r2SCAN+rVV10 predicts that Tl3OBr (space group No. 194) has a Vzz(Br) of -6.64 ×10²¹ V/m², a bromine electric field gradient (EFG) asymmetry parameter of 0.00, a magnitude of the Br quadrupole coupling constant of 49.5 MHz and a frequency of the uppermost Br NQR line of 24.8 MHz.

DFT (r2SCAN) predicts that hexagonal perovskite Ba3YbRu2O9 has a Vzz(Ru) of -8.76 ×10²¹ V/m², a ruthenium electric field gradient (EFG) asymmetry parameter of 0.00, a magnitude of the Ru quadrupole coupling constant of 97.4 MHz and a frequency of the uppermost Ru NQR line of 29.2 MHz.

DFT (r2SCAN) gives TbAuAl (space group No. 62) a Vzz(Al) of 1.66 ×10²¹ V/m², an aluminum electric field gradient (EFG) asymmetry parameter of 0.27, a magnitude of the Al quadrupole coupling constant of 5.87 MHz and a frequency of the uppermost Al NQR line of 1.74 MHz.

DFT (r2SCAN) gives Ac2AlRhO6 (space group No. 225) a Vzz(Al) of 0.00 ×10²¹ V/m², a Vzz(Rh) of 0.00 ×10²¹ V/m², a Vzz(Ac) of 0.00 ×10²¹ V/m², a Vzz(O) of 8.39 ×10²¹ V/m², an oxygen electric field gradient (EFG) asymmetry parameter of 0.00 and a magnitude of the O quadrupole coupling constant of 5.20 MHz.

r2SCAN+U gives BaVSi2O7 (space group No. 87) a Vzz(Ba) of 1.15 ×10²¹ V/m², a barium electric field gradient (EFG) asymmetry parameter of 0.00, a magnitude of the Ba quadrupole coupling constant of 6.59 MHz, a frequency of the uppermost Ba NQR line of 3.29 MHz, a Vzz(V) of 10.9 ×10²¹ V/m² and a vanadium electric field gradient (EFG) asymmetry parameter of 0.00.

r2SCAN+rVV10 gives In7SnBi5 (space group No. 8) a Vzz(Sn) of -1.71 ×10²¹ V/m² and a tin electric field gradient (EFG) asymmetry parameter of 0.50.

DFT (r2SCAN) gives Sc3In3TiS8 (space group No. 166) a Vzz(Sc) of -0.80 ×10²¹ V/m², a scandium electric field gradient (EFG) asymmetry parameter of 0.60, a magnitude of the Sc quadrupole coupling constant of 4.27 MHz, a frequency of the uppermost Sc NQR line of 0.881 MHz, a Vzz(In) of -3.81 ×10²¹ V/m² and an indium electric field gradient (EFG) asymmetry parameter of 0.18.

r2SCAN+rVV10 gives Rb2TcCl4F2 (space group No. 12) a Vzz(Rb) of -2.63 ×10²¹ V/m², a rubidium electric field gradient (EFG) asymmetry parameter of 0.96, a magnitude of the Rb quadrupole coupling constant of 8.49 MHz, a frequency of the uppermost Rb NQR line of 4.86 MHz, a Vzz(Tc) of -8.14 ×10²¹ V/m² and a technetium electric field gradient (EFG) asymmetry parameter of 0.02.

r2SCAN+rVV10 predicts that C2H6Cd (space group No. 14) has a Vzz(Cd) of -52.3 ×10²¹ V/m² and a cadmium electric field gradient (EFG) asymmetry parameter of 0.07.

r2SCAN+rVV10 predicts that C4H6FO6Tb (space group C2/m) has a Vzz(F) of 2.44 ×10²¹ V/m² and a fluorine electric field gradient (EFG) asymmetry parameter of 0.25.

r2SCAN+U gives Mg2MnF6 (space group No. 162) a Vzz(Mg) of 0.53 ×10²¹ V/m², a magnesium electric field gradient (EFG) asymmetry parameter of 0.00, a magnitude of the Mg quadrupole coupling constant of 2.56 MHz, a frequency of the uppermost Mg NQR line of 0.767 MHz, a Vzz(Mn) of 0.25 ×10²¹ V/m² and a manganese electric field gradient (EFG) asymmetry parameter of 0.00.

r2SCAN+rVV10 predicts that BaYAlSe4 (space group No. 11) has a Vzz(Al) of 0.66 ×10²¹ V/m², an aluminum electric field gradient (EFG) asymmetry parameter of 0.51, a magnitude of the Al quadrupole coupling constant of 2.35 MHz and a frequency of the uppermost Al NQR line of 0.675 MHz.

DFT (r2SCAN) predicts that SrTl3 (space group No. 221) has a Vzz(Sr) of 0.00 ×10²¹ V/m², a Vzz(Tl) of 16.2 ×10²¹ V/m² and a thallium electric field gradient (EFG) asymmetry parameter of 0.00.

DFT (r2SCAN) predicts that Ca2Ni4AlSi3 (space group P-4m2) has a Vzz(Ca) of 1.20 ×10²¹ V/m², a calcium electric field gradient (EFG) asymmetry parameter of 0.43, a magnitude of the Ca quadrupole coupling constant of 1.18 MHz, a frequency of the uppermost Ca NQR line of 0.248 MHz, a Vzz(Al) of -1.15 ×10²¹ V/m² and an aluminum electric field gradient (EFG) asymmetry parameter of 0.00.

DFT (r2SCAN) predicts that KTl2In3F12 (space group No. 166) has a Vzz(K) of 2.04 ×10²¹ V/m², a potassium electric field gradient (EFG) asymmetry parameter of 0.00, a magnitude of the K quadrupole coupling constant of 2.97 MHz, a frequency of the uppermost K NQR line of 1.48 MHz, a Vzz(Tl) of -11.1 ×10²¹ V/m² and a thallium electric field gradient (EFG) asymmetry parameter of 0.00.

r2SCAN+rVV10 gives Tl2Zr2SnSe6 (space group No. 12) a Vzz(Sn) of -2.24 ×10²¹ V/m² and a tin electric field gradient (EFG) asymmetry parameter of 0.06.

DFT (r2SCAN) gives YSc5Ga6 (space group No. 71) a Vzz(Y) of 0.81 ×10²¹ V/m² and an yttrium electric field gradient (EFG) asymmetry parameter of 0.76.

DFT (r2SCAN) predicts that NiPt2Cu (space group No. 166) has a Vzz(Ni) of -1.78 ×10²¹ V/m², a nickel electric field gradient (EFG) asymmetry parameter of 0.00, a magnitude of the Ni quadrupole coupling constant of 6.97 MHz, a frequency of the uppermost Ni NQR line of 3.49 MHz, a Vzz(Cu) of -2.02 ×10²¹ V/m² and a copper electric field gradient (EFG) asymmetry parameter of 0.00.

DFT (r2SCAN) predicts that CaMnOSe (space group No. 36) has a Vzz(Ca) of -3.49 ×10²¹ V/m², a calcium electric field gradient (EFG) asymmetry parameter of 0.47, a magnitude of the Ca quadrupole coupling constant of 3.44 MHz, a frequency of the uppermost Ca NQR line of 0.721 MHz, a Vzz(Mn) of -9.01 ×10²¹ V/m² and a manganese electric field gradient (EFG) asymmetry parameter of 0.40.

r2SCAN+rVV10 predicts that YScSb2 (space group Pmmn) has a Vzz(Y) of -1.49 ×10²¹ V/m², an yttrium electric field gradient (EFG) asymmetry parameter of 0.23, a Vzz(Sc) of 1.10 ×10²¹ V/m², a scandium electric field gradient (EFG) asymmetry parameter of 0.06, a magnitude of the Sc quadrupole coupling constant of 5.86 MHz and a frequency of the uppermost Sc NQR line of 1.26 MHz.

DFT (r2SCAN) gives LiAg2F4 (space group Fddd) a Vzz(Li) of 0.05 ×10²¹ V/m², a lithium electric field gradient (EFG) asymmetry parameter of 0.55, a magnitude of the Li quadrupole coupling constant of 0.052 MHz, a frequency of the uppermost Li NQR line of 0.027 MHz, a Vzz(Ag) of 5.00 ×10²¹ V/m² and a silver electric field gradient (EFG) asymmetry parameter of 0.33.

DFT (r2SCAN) predicts that Ce2Mo2C3 (space group C2/m) has a Vzz(Mo) of -17.3 ×10²¹ V/m², a molybdenum electric field gradient (EFG) asymmetry parameter of 0.05, a magnitude of the Mo quadrupole coupling constant of 9.23 MHz and a frequency of the uppermost Mo NQR line of 2.77 MHz.

DFT (r2SCAN) predicts that Ni3CoSe2S2 (space group Cmm2) has a Vzz(S) of 1.88 ×10²¹ V/m², a sulfur electric field gradient (EFG) asymmetry parameter of 0.10, a magnitude of the S quadrupole coupling constant of 3.15 MHz and a frequency of the uppermost S NQR line of 1.58 MHz.

DFT (r2SCAN) gives BaNi2P3 (space group No. 63) a Vzz(Ba) of -4.06 ×10²¹ V/m², a barium electric field gradient (EFG) asymmetry parameter of 0.20, a magnitude of the Ba quadrupole coupling constant of 23.2 MHz, a frequency of the uppermost Ba NQR line of 11.7 MHz, a Vzz(Ni) of 5.76 ×10²¹ V/m² and a nickel electric field gradient (EFG) asymmetry parameter of 0.52.